We ran HSE on Ca-Sn co-doped wurtzite GaN with 25% Ca and 25% Sn on the cation sites (unstressed single-domain crystal, disorder represented by a single Ga₂₄Ca₁₂Sn₁₂N₄₈ quasirandom cell) (remark: the same calculation in r2SCAN+rVV10 missed its lab check) and found that its piezoelectric charge constant d33 is 8.8 pm/V, its piezoelectric charge constant d31 is -4.0 pm/V, its piezoelectric charge constant d15 is -4.9 pm/V and its effective piezoelectric coefficient d33,f of a clamped film along c is 5.44 pm/V.
We ran HSE06 on r2SCAN geometries on an O atom (bonded to 1 In and 2 Ga; 3.41 Å from the defect) at interstitial H (charge +1; as a hydroxyl; nearest metals Ga at 2.4 Å, In at 2.5 Å, Ga at 2.7 Å, Ga at 2.8 Å and In at 3.2 Å) in a-In–Ga–Zn–O with cation ratio In:Ga:Zn = 2:2:1 (remark: such values missed their lab check; a learned potential made the glass; the sign means little, as η is near 1) and found that its electric quadrupole coupling constant C_Q of the O-17 nucleus is 4.23 MHz.
When fcc Cu(111) with one substitutional Al atom per cell in its top layer (89 Å² surface cell) is calculated with r²SCAN, the mean Cu-Al nearest-neighbour distance for bonds between added atoms and the substrate is 2.57 Å.
When the reaction O-H* + Si2H6 → O-SiH3* + SiH4 on amorphous Al₂O₃ with 7.2 OH per 100 Å² of surface (1.11 nm² surface unit cell, gas-phase pressure of 10 Pa) is calculated with transition-state theory on rev-vdW-DF2//r2SCAN+rVV10 (remark: this method missed its lab check on sticking probabilities; includes a surface proton's move; one patch of a glass that a learned potential made; other bonds change too; the slab has a lower form), the log10(net TOF / s⁻¹) at 150 °C, without competing reactions is -5.9, the log10(net TOF / s⁻¹) at 250 °C, without competing reactions is -4.8, the log10(net TOF / s⁻¹) at 350 °C, without competing reactions is -4.0 and the log10(net TOF / s⁻¹) at 450 °C, without competing reactions is -3.5.
We ran r²SCAN on P_{O} in monoclinic hafnium dioxide (O site, CN = 4 (Hf), d_avg = 2.20 Å, M = 0 μB (q = +3), 1 μB (q = +2), metastable at q = +2) (remark: it has rearranged away from the named sites; one charge is never the lowest (negative U); the host also self-traps holes; from an extrapolated curve; such barriers missed their lab check, and real ones can be far lower) and found that its Marcus barrier height for hole trapping at the defect with charge +2 is 1.71 eV.
We ran r2SCAN on rescaled PBEsol geometries on a free-standing (100) slab, 1.21 nm thick, of cobalt metal (Co) (space group Fm-3m) (at 300 K, for charge transport in the [001] direction in a slab of 7 atomic planes) (remark: not checked against measurements) and found that its width-normalized ballistic conductance is 19.2 G₀/nm, its ballistic conductance per unit area is 1.21 ×10¹⁵ S/m², its specific ballistic conductance (G/A) divided by its bulk value is 0.961, its CRTA conductivity divided by the bulk value at identical τ is 0.924 and its majority-spin fraction of the ballistic conductance is 43 %.
When the gas-phase reaction Ni(CO)3(PMe3) → Ni(CO)2(PMe3) + CO is calculated with CCSD(T)//PBE0-D3(BJ) (remark: the program warned about an electronic state), the enthalpy of bond dissociation at 298 K is 136.9 kJ/mol.
We ran HSE06-D3//r2SCAN+rVV10 on Ti(OMe)4 adsorbed on Si(100)-(2×1), with one OH and one H on each dimer, and every OH on the same side of the row (coverage 0.85 per nm², reacted: TiC4H13O5 (with OH from the surface, on Si)) (remark: not checked against measurements; counts from the monomer, though the vapour can be largely dimers; other products may be lower) and found that its adsorption energy with surface reaction, referenced to the gas-phase molecule (exothermic negative) is -1.06 eV.
We ran r2SCAN+rVV10 on one HCl molecule in amorphous sp²-bonded BN (at one cell's lowest site, centred 2.8 Å from the nearest atom of the undisturbed glass, closest contact H to N 2.34 Å) (remark: not checked against measurements; the glass is a bond-switching model; for the intact gas, which may also react with the glass) and found that its incorporation energy relative to the isolated gas species (negative if bound) is -0.22 eV and its zero-point energy correction to the solution energy is 0.06 eV.
When the aqueous cleavage of the Si-H bond of Si(OSiH3)3-H (a cluster model of silicon's native oxide) by water (helped by F⁻) (with 3 extra explicit water molecules and 1 M etchant, via an associative route) is calculated with ωB97M-V/SMD//B3LYP-D4 (remark: this method missed its lab check; the change with temperature is unreliable), the ΔG‡ at 80 °C (maximum rise in G from the reactants or any prior minimum) is 104.7 kJ/mol and the log10 k (Eyring, per bond, k in s⁻¹, 80 °C, 1 M etchant) is -2.6.
When substitutional Co–Se vacancy complex, with Co at the W site, in freestanding monolayer 2H-WSe₂ is calculated with HSE (remark: such values missed their lab check), the transition level ε(+1/0) measured from the VBM is 0.29 eV, the donor ionization energy (+1/0) is 1.79 eV, the vacuum-referenced (+1/0) charge transition level is -5.18 eV, the acceptor ionization energy (0/-1) is 1.23 eV, the transition level ε(0/-1) measured down from the CBM is 0.84 eV and the vacuum-referenced (0/-1) charge transition level is -4.24 eV.
When an adsorbed Pt monomer on graphene is calculated with GGA-PBEsol (remark: the same calculation in r2SCAN+rVV10 missed its lab check on barriers), the surface migration energy by the hopping mechanism, easiest direction is 0.159 eV.
When an extra Ir atom in amorphous HfSiO4 (charge -1, Fermi level at mid-gap, mean over cells' lowest sites) is calculated with HSE06 on r2SCAN geometries (remark: not checked against measurements; a learned potential made the glass), the solution energy relative to an isolated Ir atom is -2.27 eV.
When the gas-phase dissociative electron attachment e⁻ + Ru(CO)4(SMe2) → Ru(CO)4⁻ + Me2S is calculated with B2GP-PLYP-D3(BJ)//ωB97X-D3(BJ) (remark: not checked against measurements), the thermodynamic energy threshold E_thr at 0 K is -0.70 eV.
When vacancy-compensated Zn-doped Pca2₁ ZrO₂, Zn on 3.12% of cation sites and vacancies on 1.56% of O sites (zero pressure, one Zr₃₁ZnO₆₃ SQS) is calculated with r²SCAN (remark: not checked against measurements), the orientationally averaged ε∞ is 4.98.
When interstitial O at the asymmetric 52.2° grain boundary (3 -4 0)/(2 -11 10) (Σ75) in bcc W (site ranked 15 of 117 from the most stable by a learned potential, 0.66 solute atoms per nm²) is calculated with PBEsol + Landauer transport (remark: the same calculation in r2SCAN missed its lab check on pure metals' clean boundaries), the solute-induced increase in specific grain boundary resistance is 0.013 fΩ m², the specific resistance is 1.49 fΩ m², the mean reflection coefficient for electrons arriving from the (3 -4 0) grain is 56.8 %, the mean reflection coefficient for electrons arriving from the (2 -11 10) grain is 57.4 % and the Landauer conductance per unit area is 0.3832 ×10¹⁵ S/m².
When the gas-phase ligand exchange Sc(MeCp)3 + AlH3 → ScH(MeCp)2 + AlH2(MeCp) is calculated with ωB97X-D3(BJ), the length of the first reactant's scandium–carbon bond undergoing reaction is 2.50 Å, the Mayer bond order of the reacting Sc-C bond in the first reactant is 1.63, the net charge on the Sc atom in reactant 1 by Hirshfeld partitioning is 0.42 e, the Al–H interatomic distance for the bond undergoing reaction in the second reactant is 1.59 Å, the Mayer bond order of the reacting Al-H bond in the second reactant is 0.95 and the Hirshfeld charge on Al in the second reactant is 0.49 e.
We ran LAK on r2SCAN geometries on an H atom (neighbours Ga at 1.56 Å (which has 3 O), Ga at 2.00 Å (4 O); nearest O at 2.25 and 2.50 Å) at interstitial H (charge -1; as H on metal; nearest metals Ga at 1.6 Å, Ga at 2.0 Å, Ga at 2.8 Å, Zn at 3.3 Å and In at 3.4 Å) in amorphous InGaZnO4 of low density (4.75 g/cm³) (remark: such values missed their lab check, which had only other elements; a learned potential made the glass; usually not the lowest form at this charge) and found that its ²H NMR quadrupolar coupling parameter C_Q is 0.096 MHz and its quadrupolar asymmetry is 0.03.
When gaseous WSF4⁻ (doublet, anion of: tetrafluorosulfidotungsten) is calculated with ωB97X-D3(BJ), the internuclear separation R(W–S) is 2.131 Å, the distance from central W to ligand F is 1.921 Å, the smallest ∠(F–W–F) is 83 deg, the widest angle at tungsten between two W–F bonds is 141 deg and the fluorine–tungsten–sulfur angle is 110 deg.
We ran ωB97X-D3(BJ) on the gas-phase ligand exchange MoCl5 + Zn(C2H5)2 → Mo(C2H5)Cl4 + Zn(C2H5)Cl and found that its entropy of reaction at 298 K and 1 bar is -12.0 J/(mol K) and its reaction zero-point energy change ΔE_ZPE is 3.6 kJ/mol.
We ran PBEsol on HSE06 geometries on Cl_{C} in 4H-carborundum (space group P6₃mc) (4H polytype, charge 0, spin 1/2, on the hexagonal site of C, about Cs symmetry, nucleus: Cl with 3 Si at 2.20 to 2.51 Å, part of the defect, 2.51 Å from the atom with the most spin) and found that its eQV_zz/h for ³⁵Cl is 18.5 MHz and its net unpaired spin inside the atomic Voronoi polyhedron is 0.016 electrons.
We ran harmonic transition-state theory on rev-vdW-DF2 on the reaction Ta(CH3)2* → Ta(CH3)* + CH3* on Si-terminated TaSi2(10-12) (remark: this method missed its lab check on barriers) and found that its lg(k_fwd/s⁻¹) at 200 °C is 10.1, its lg(k_fwd/s⁻¹) at 300 °C is 10.5, its lg(k_fwd/s⁻¹) at 400 °C is 10.8 and its base-10 logarithm of the per-site reverse rate constant in s⁻¹ at 300 °C and unit coverages is 6.1.
When C₂H₆ adsorbed on low-cristobalite SiO₂(101) with a surface Si–CH₃ density of 4.9 nm⁻² (coverage 0.61 × 10¹⁴ cm⁻², molecular state) is calculated with RPBE-D3//r2SCAN+rVV10 (remark: not checked against measurements), the ΔE_ads (negative means binding) is -0.25 eV.
We ran r²SCAN on the Σ15 (5-12)[11-2] symmetric tilt grain boundary in fcc Ir and found that its radius of the largest interstitial hole, to the nearest nucleus is 2.24 Å.
When Al(N(CH3)2)Br2 adsorbed on Al/Sc-terminated Al3Sc(111) is calculated with detailed balance with unit sticking on rev-vdW-DF2 (remark: this method missed its lab check on binding energies), the lg(k_des/s⁻¹) at T = 200 °C is -2.9, the lg(k_des/s⁻¹) at T = 300 °C is 0.8 and the lg(k_des/s⁻¹) at T = 400 °C is 3.3.
When gaseous Ru(O)H (name: hydridooxoruthenium) is calculated with PBE0-D3(BJ)//ωB97X-D3(BJ) (remark: not checked against measurements; a ground state's spin is unsure), the adiabatic ionization energy (AIE) is 9.17 eV, the adiabatic electron affinity is 1.27 eV and the VDE (anion) is 1.30 eV.
When a hexagonal wurtzite AlN(0001) slab between the O-terminated (100) surfaces of two RuO₂ electrodes shorted together (monodomain film of 8 cation layers, rutile RuO₂ electrodes strained to the film lattice) is calculated with TASK on r2SCAN+rVV10 geometries (remark: the same calculation in r2SCAN+rVV10 missed its lab check; an electrode reconstructed; an interface reacted; includes any change in the interface's bonding), the electron barrier change ΔΦn upon polarization switching (away from the electrode minus toward it) is 1.65 eV.
When the gas-phase dissociative ionization e⁻ + AlCl(AsH3) → AlCl + AsH3⁺ + 2 e⁻ is calculated with B2GP-PLYP-D3(BJ)//ωB97X-D3(BJ) (remark: not checked against measurements), the thermodynamic energy threshold E_thr at 0 K is 9.76 eV.
When an In atom (bonded to 5 O; 2.61 Å from the defect) at an O vacancy holding one H (charge -1; as H on metal; the missing O was bonded to 2 In and 2 Zn; nearest metals In at 1.6 Å, In at 1.9 Å, In at 2.5 Å, Zn at 2.5 Å and Zn at 2.8 Å) in a-In–Ga–Zn–O with cation ratio In:Ga:Zn = 5:1:6 is calculated with r²SCAN (remark: such values missed their lab check, which had only other elements; a learned potential made the glass; it may ionize in a larger cell; metals trap two of the electrons, and in HSE06 such forms are almost never as stable as charge +1; includes a lasting rearrangement of the glass), the C_Q (e²qQ/h) of ¹¹⁵In is -162 MHz and the quadrupolar asymmetry is 0.63.
When one Ne atom in organosilicate glass (SiCOH) with one methyl group to three Si (modelled as Si30C10O55H30) (at one cell's bottleneck, centred 2.1 Å from the nearest atom of the undisturbed glass, closest contact Ne to H 2.25 Å) is calculated with r2SCAN+rVV10 (remark: not checked against measurements; the glass is a bond-switching model), the percolation barrier for permeation through the glass, measured from the free gas is 0.09 eV, the migration barrier from the lowest-energy site to the highest saddle point on the most favorable path through the glass is 0.24 eV and the ΔZPE (permeation barrier) is 0.02 eV.
When [Ta(SO₄)(OH)₃(H₂O)₂](aq) (distorted octahedral, singlet, ligand bound by 1 sulfuryl O; ligand, in any protonation state: sulfate) is calculated with B3LYP-D4/C-PCM with no outer waters, the highest normal-mode frequency (harmonic) is 3810 cm^-1.
When gaseous BCl2⁺ (singlet, cation of: boron dichloride) is calculated with ωB97X-D3(BJ), the Hirshfeld charge q(B) is 0.43 e and the Hirshfeld charge on each Cl atom is 0.28 e.